Computed values

With r2SCAN+U, we obtain for the (110) face of FeKNa<sub>2</sub>O<sub>3</sub> (No. 62) (terminated by KFeO over Na<sub>4</sub>O<sub>4</sub>, from the bulk band edges) an ionization potential of 3.84 eV.
With HSE06, we obtain for an Al dopant on a Zr site in CsKS<sub>3</sub>Zr (No. 15) a transition level above valence band (+3/+1) of 0.33 eV, a transition level below conduction band (+3/+1) of 2.67 eV, a transition level above valence band (+1/-1) of 1.43 eV and a transition level below conduction band (+1/-1) of 1.57 eV.
With r²SCAN, we obtain for the (110) face of Cu3Au-type MnZn<sub>3</sub> (terminated by 2 Zn over MnZn and, on the other side, terminated by MnZn over 2 Zn) a mean surface energy of 1.39 J/m² and a mean tensile surface stress averaged over directions of 1.0 N/m.
With r²SCAN, we obtain for the (101) face of CdHf<sub>2</sub> (No. 139) (terminated by Cd over Hf) a work function of 4.13 eV.
Calculations on the (010) face of BaF<sub>7</sub>FeMn (No. 14) (terminated by F over F and Mn, from the bulk band edges) with HSE06 yield an ionization potential of 7.65 eV.
Calculations on the (100) face of N<sub>4</sub>Ta<sub>2</sub>Y (No. 63) (terminated by N4Ta2Y over N4Ta2Y) with r²SCAN yield a surface energy of 2.22 J/m2.
Calculations on NiSe<sub>2</sub> (nickel diselenide) (No. 164) with r2SCAN+rVV10 yield a nearest neighbours (Ni–Se) of 2.38 Å.
Calculations on Au3(AsF6)2F6 (P21/c) with r2SCAN+rVV10 yield a theoretical layer band gap of 1.24 eV and a theoretical layer band gap with spin-orbit coupling of 1.08 eV.
Calculations on the (101) face of LaSSb (No. 129) (terminated by S over Sb) with r2SCAN+rVV10 yield a surface energy of 0.79 J/m2.
With r²SCAN, we obtain for a configurationally random alloy of Sc<sub>1.25</sub>Mn<sub>3.75</sub>Ge<sub>3</sub> (No. 193) a formation energy of -0.34 eV/atom.
Calculations on the (0001) face of CoGaTh (No. 189) (terminated by Co<sub>2</sub>Ga<sub>3</sub> over Th<sub>3</sub>Co) with r²SCAN yield a work function of 4.38 eV.
With r2SCAN with HSE06 band edges, we obtain for an Al vacancy in Al<sub>7</sub>N<sub>8</sub>Y (No. 8) (4b position, fractional coordinates 0.35, 0.25, 0.18) (remark: further charges may be stable) a transition level above valence band (+1/0) of 1.46 eV, a transition level below conduction band (+1/0) of 3.07 eV, a transition level above valence band (0/-1) of 1.54 eV, a transition level below conduction band (0/-1) of 2.99 eV, a transition level above valence band (-1/-2) of 2.29 eV and a transition level below conduction band (-1/-2) of 2.24 eV.
With r²SCAN, we obtain for substitutional Al neighboring substitutional S in diamond cubic elemental silicon (No. 227) a lowest energy found relative to the nearest pair (charge +1, 3.85 Å apart) of 0.95 eV, a lowest energy found relative to the nearest pair (charge +1, 4.52 Å apart) of 1.07 eV and a lowest energy found relative to the nearest pair (charge +1, 5.45 Å apart) of 1.14 eV.
Calculations on Al diffusing interstitially in α-quartz germanium oxide (charge state +1) with r²SCAN (remark: this method missed its lab check) yield a migration barrier (in all three dimensions) of 2.60 eV.
Calculations on the (111) face of Al<sub>16</sub>Pd<sub>7</sub>Zr<sub>6</sub> (No. 225) (terminated by 3 Al over Pd<sub>4</sub>Al<sub>2</sub> and, on the other side, terminated by 3 Zr over 3 Al) with r²SCAN yield a mean surface energy of 1.71 J/m² and a mean tensile surface stress averaged over directions of 1.8 N/m.
Calculations on a H interstitial in MgO<sub>5</sub>Te<sub>2</sub> (No. 60) with HSE06 yield a transition level above valence band (+1/-1) of 2.19 eV and a transition level below conduction band (+1/-1) of 1.18 eV.
With HSE06, we obtain for a Te vacancy in AgGaSTe (No. 24) (remark: further charges may be stable) a transition level above valence band (+2/0) of 0.46 eV, a transition level below conduction band (+2/0) of 1.12 eV, a transition level above valence band (0/-2) of 1.11 eV and a transition level below conduction band (0/-2) of 0.48 eV.
Calculations on a K dopant on a Rb site in RbAuBr<sub>4</sub> (rubidium tetrabromoaurate(III)) (No. 14) (assuming phase equilibrium with the bulk decomposition products) with r2SCAN+rVV10 with HSE06 band edges yield a formation energy with Fermi level at valence band top (charge 0) of 0.02 eV.
With PBE0, we obtain for a Ta dopant on a Hf site in ordered Hf<sub>0.5</sub>Zr<sub>0.5</sub>O<sub>2</sub> (No. 7) (ordered alloy) (remark: some electrons of Ta_Hf(-3) may be the host's own) a metastable transition level above valence band (-2/-3) of 5.45 eV.
With r2SCAN with HSE06 band edges, we obtain for O on the F site in FMoO<sub>4</sub>Tm (No. 12) (remark: further charges may be stable) a zero phonon line (hole capture at charge -1) of 2.93 eV, a relaxation energy (hole capture at charge -1) of 1.45 eV, a mean phonon energy (hole capture at charge -1) of 40 meV, a lower bound on the Huang Rhys factor (hole capture at charge -1) of 35.9, a classical barrier to nonradiative capture (hole capture at charge -1) of 0.38 eV and an emission peak if radiative (hole capture at charge -1) of 1.48 eV.
Calculations on the (101) face of tetragonal molybdenum monoboride (terminated by Mo over B and Mo) with r²SCAN yield a tensile surface stress averaged over directions of 3.9 N/m.
Calculations on interstitial Mg in CaMg<sub>2</sub>N<sub>2</sub> (calcium magnesium nitride) (No. 164) (optimal growth conditions for forming the defect) with r2SCAN with HSE06 band edges (remark: further charges may be stable) yield a formation energy with Fermi level at valence band top (charge +2) of -0.63 eV, a formation energy with Fermi level at valence band top (charge +1) of 2.57 eV and a formation energy with Fermi level at valence band top (charge 0) of 5.81 eV.
With r²SCAN, we obtain for the (112) surface of tetragonal YNbO4 (I41/a) (ending in O over 2 O) an outer atoms move out from slab middle (O) of -0.08 Å.
Calculations on Ga on Sn's site next to Y on Sn's site in α-SnO (P4/nmm) with HSE06 yield a binding energy (positive if they attract) (Fermi level at the valence band's top) of 0.68 eV, a binding energy (positive if they attract) (Fermi level at mid-gap) of 0.45 eV, a binding energy (positive if they attract) (Fermi level at the conduction band's bottom) of 0.42 eV and a binding energy (positive if they attract) (between neutral defects) of 0.80 eV.
With r2SCAN with HSE06 band edges, we obtain for a S dopant on a N site in wurtzite boron nitride a unpaired electrons (charge +1) of 0.00, a unpaired electrons (charge 0) of 1 and a unpaired electrons (charge -1) of 0.00.
Calculations on a F dopant on an O site neighboring an O vacancy in α-beryllia with r²SCAN (remark: F_O–v_O(-2) has rearranged away from the named sites) yield a binding energy (positive if they attract) (F_O(-1) + v_O(-1) → F_O–v_O(-2)) of 1.54 eV.
With r²SCAN, we obtain for the (10-11) face of Hg<sub>3</sub>Sr (No. 194) (terminated by Hg over Sr) a work function of 2.85 eV.
With r²SCAN, we obtain for the (111) surface of B2 ZrCo (Pm-3m) (ending in half a plane of Co over Zr) a tensile surface stress averaged over directions of 2.6 N/m.
Calculations on the (100) face of tetragonal tungsten bronze Ba<sub>3</sub>O<sub>15</sub>Ta<sub>5</sub> (terminated by TaO (out of TaO<sub>2</sub>) over O (out of TaO<sub>2</sub>), Ba, O, O, TaO, O, O, BaTaO, O, O, TaO, O, O, Ba and TaO<sub>2</sub>) with r²SCAN yield a surface energy of 1.47 J/m2.
Calculations on a Si dopant on a B site in B<sub>14</sub>CaMg (No. 74) (Wyckoff position 8h (0, 0.14, 0.38)) with r2SCAN with HSE06 band edges yield a transition level above valence band (+1/0) of 1.74 eV and a transition level below conduction band (+1/0) of 0.03 eV.
Calculations on a Cl dopant on an O site in O<sub>16</sub>Sr<sub>2</sub>Zr<sub>7</sub> (No. 148) (Wyckoff position 18f (0.01, 0.28, 0.96), at the chemical potential limit most favorable to the defect) with r2SCAN with HSE06 band edges yield a formation energy with Fermi level at valence band top (charge +1) of -1.81 eV and a formation energy with Fermi level at valence band top (charge -1) of 7.12 eV.
Calculations on a Ge vacancy in Li<sub>2</sub>CaGeO<sub>4</sub> (lithium calcium germanate) (No. 121) with r2SCAN with HSE06 band edges (remark: further charges may be stable) yield a transition level above valence band (0/-2) of 3.09 eV, a transition level below conduction band (0/-2) of 3.08 eV, a transition level above valence band (-2/-3) of 3.42 eV, a transition level below conduction band (-2/-3) of 2.76 eV, a transition level above valence band (-3/-4) of 3.85 eV and a transition level below conduction band (-3/-4) of 2.33 eV.